Al2CF2 [R-3m, rhombohedral] was studied in rev-vdW-DF2, where its theoretical band gap equals 0.88 eV.
Within HSE06, Cu2Rb5KBr4 [C2/m, monoclinic] (on the lattice of KRb5Au2Br4) is found to have a theoretical band gap of 2.57 eV.
Within r2SCAN+rVV10, YGa2ScN4 [Pmm2, orthorhombic] is found to have a theoretical band gap of 1.57 eV.
Within HSEsol, CaAl2ZrO6 [P4/mmm] is found to have a theoretical band gap of 3.09 eV.
Within r2SCAN, InFe4Ti [F-43m, cubic] (+1.6% biaxial strain in the (111) plane) (remark: doubtful) is found to have a theoretical band gap of 0.00 eV.
InWTiC [P6_3mc, hexagonal] was studied in HSE06, where its theoretical band gap equals 0.00 eV.
Within WC, ZrHf [P-6m2, hexagonal] (+2% biaxial strain in the (0001) plane) is found to have a theoretical band gap of 0.00 eV.
Ge5STe4 [C2/m, monoclinic] was studied in PBEsol (remark: doubtful: the gap is so narrow that the bands may be crossed or inverted), where its theoretical band gap equals 0.11 eV.
BiInAu2 [P4/mmm, tetragonal] (-2.25% uniaxial strain along [100]) was studied in PBEsol, where its theoretical band gap equals 0.00 eV.
Ni10Mg2As3P [C2, monoclinic] (+3% biaxial strain in the (010) plane, other dimensions held) was studied in HSEsol, where its theoretical band gap equals 0.00 eV.
Within PBEsol, RhZnTe [F-43m, cubic] (+2.4% biaxial strain in the (110) plane, other dimensions held) is found to have a theoretical band gap of 0.00 eV.
Within r2SCAN, AlAg2O4 [I4_1/a, tetragonal] is found to have a theoretical band gap of 0.00 eV.
Within PBEsol+DMFT, Mn3Fe5 [I4/mmm, tetragonal] is found to have a theoretical band gap of 0.00 eV.
elemental bismuth-IV (-2.25% biaxial strain in the (010) plane) was studied in HSEsol+SOC, where its theoretical band gap equals 0.00 eV. Experiment gives Bi (phase not stated) a band gap of 0.8 eV (monolayer, planar honeycomb bonded to SiC(0001), topologically nontrivial gap).
Within optPBE-vdW, Pb4STe3 [P4/mmm, tetragonal] (+2% uniaxial strain along [001]) is found to have a theoretical band gap of 0.35 eV.
Pt7Co2 [P-31m, trigonal] was studied in BLYP, where its theoretical band gap equals 0.00 eV.